HSE06 predicts that a vacant O site (Va_{O}) in A-type lanthanum sesquioxide (charge -2, spin 1, on the O site with 4 La at a mean 2.39 Å, about C3v symmetry, nucleus: La with 7 O at 2.36 to 2.78 Å, 5.43 Å from the atom with the most spin, mean of 3 alike) (remark: hardly checked against measurements for such a metal; the orbital term is left out, and may be large; the isotropic part lacks core polarization) has an isotropic ¹³⁹La hyperfine coupling a of -7.77 MHz and an axial ¹³⁹La hyperfine coupling b (A∥ = a + 2b) of 1.13 MHz.